DFT results

Calculations on InAl3N4 [P3m1, trigonal] with DFT-PBEsol yield a unit cell dimension a of 3.207 angstrom, a cell parameter along the c axis of 20.92 angstrom, a density ρ of 4.487 g cm⁻³ and an average distance from each atom to its closest neighbor of 1.914 angstrom.
Calculations on Ag3Al4 [I4/mmm] with PET-OMAD-S (machine-learned potential) yield a lowest q = 0 optical phonon frequency ν_opt (minus sign if imaginary) of 58.51 cm⁻¹.
With DFT-PBEsol, we obtain for MgS [P63mc, hexagonal] (6 GPa) a lowest q = 0 optical phonon frequency ν_opt (minus sign if imaginary) of 25.79 cm⁻¹, a mean clamped-ion dielectric constant of 4.152, a directionally averaged long-wavelength refractive index of 2.038 and a Δn (n_e − n_o) of 0.008. Measurements on MgS (B1, Fm-3m) at ambient pressure find a refractive index of 2.271 (at 589 nm). Measurements on MgS (rock-salt, Fm-3m) at ambient pressure find an electronic permittivity of 5.11.
Calculations on SiO2 [Ima2, orthorhombic] with DFT-PBEsol yield a cell parameter along the c axis of 5.143 angstrom, a density ρ of 1.827 g cm⁻³, an average distance from each atom to its closest neighbor of 1.616 angstrom and a closest interatomic contact involving silicon of 1.609 angstrom. As measured, SiO2 (phase not stated) has a density of 2.6 g/cm³ (not fused silica).